Computed values

formula	symmetry	case	functional	remark	result
Sc$_4$RhCu$_2$Sn	#166	-	PET-OMat-S (machine-learned potential)	-	polycrystalline shear modulus in the Voigt-Reuss-Hill approximation 34.19 GPa; VRH Young's modulus 90.96 GPa; C11 141.5 GPa; C12 76.25 GPa; C13 54.60 GPa; C33 149.4 GPa
MgHf$_2$N	#160	-	MACE-MPA-0 (machine-learned potential)	-	polycrystalline shear modulus in the Voigt-Reuss-Hill approximation 49.31 GPa; VRH Young's modulus 128.1 GPa; E − E(R$\bar{3}$m) 16.15 meV per atom; Poisson's ratio from the Hill-averaged bulk and shear moduli 0.299; aggregate compressional wave velocity V$_P$ 4.234 km/s; S-wave velocity of the polycrystalline material 2.267 km/s
MgGa2SSe3	P1	-1% uniaxial strain along [001]	HSE06	-	calculated band-gap energy 3.09 eV
Co$_3$Ge$_2$S$_2$	#166	[0001]–[1$\bar{1}$00] shear strain: +2.25%	r2SCAN	-	calculated band-gap energy 0.00 eV
Li$_3$AgAl$_4$O$_8$	#166	-	SevenNet-0 (machine-learned potential)	doubtful: the cell is unstable against strain in DFT	C11 281.1 GPa; C12 81.71 GPa; C13 41.04 GPa; C33 362.9 GPa; C44 -6.12 GPa
UPt	#63	+2.4% (001) biaxial strain	PBEsol	-	mean density of states in a window of roughly ±0.2 eV centred on E$_F$ 2.175 states/eV per atom; mean Fermi speed 1.441 10⁵ m/s; degree of spin polarisation around E$_F$ 31.86 %; elastic strain energy 14.14 meV per atom; mean in-plane stress (negative in compression) 4.521 GPa
NbNi$_8$	#139	+1.5% (100) biaxial strain	SevenNet-l3i5 (machine-learned potential)	-	mean atomic volume 11.7 A^3/atom
Hf$_3$Rh$_2$PdAl$_3$	#189	-3% (0001) biaxial strain	r2SCAN	-	mean atomic volume 16.6 A^3/atom
Al$_5$N$_4$P	#119	-	PBEsol	-	mean atomic volume 12.0 A^3/atom
KSbI4	C2/m	+1.5% biaxial strain in the (100) plane	MACE-MPA-0+D3(BJ) (machine-learned potential)	-	mean atomic volume 43.8 A^3/atom
Li$_2$Sc$_2$SiS$_6$	#9	-	PBEsol	-	effective mass of electrons 2.51 m_e
NaMg$_2$AlSeS$_3$	#8	+2% (010) biaxial strain	mTASK	doubtful	m$_h$* (harmonic average over directions) 2.469 m_e
RuAuCd$_2$In$_2$	#123	-	HSE06	-	E$_{form}$ 0.02 eV per atom
TaIrCo4	F-43m	-	optB88-vdW	-	E$_{form}$ -0.21 eV per atom
C$_6$H$_4$BCl$_3$N$_2$Te	#12	-	r²SCAN+D3(BJ)	-	effective mass of electrons 2.02 m_e
ordered TiSi$_{0.5}$Ge$_{0.5}$	#12	under biaxial strain of +1% in the (100) plane, other dimensions fixed	r2SCAN	-	mean density of states in a window of roughly ±0.2 eV centred on E$_F$ 0.527 states/eV per atom